{"compound": "Ta3NbO10", "space_group": "Pm, monoclinic", "method": "PET-OMAD-S+D3(BJ) (machine-learned potential)", "V/N [A^3/atom]": 13.7}